ordered Mg0.75Hg0.25O (P3m1) by PBEsol+U -> volume 13 Å³/atom
TaVAsP (Imm2) by GGA-PBEsol (remark: without LO-TO splitting) -> highest phonon wavenumber at q = 0 (without LO–TO splitting) 392 cm-1